Simulation summary

Task: estimate the HSE06, on the structure from r2SCAN, of the electrons alone, at long wavelengths result for TlCu(CN)2 in #123.
Answer: n_HSE06 1.833 and birefringence at the HSE06 level 0.273

Q: What does HSE06, on the structure from r2SCAN+rVV10, of the electrons alone, at long wavelengths give for Cu3NbS4 (copper niobium sulfide) in #42?
A: The n_HSE06 is 2.596 and the birefringence at the HSE06 level is 0.389.

Q: What does HSE06, on the structure from r2SCANh, of the electrons alone, at long wavelengths give for MgS (magnesium monosulfide) in #216?
A: The n_HSE06 is 1.935 and the birefringence at the HSE06 level is 0.000.
Experiment gives MgS (Fm-3m) a refractive index of 2.271 (at 589 nm, 298 K).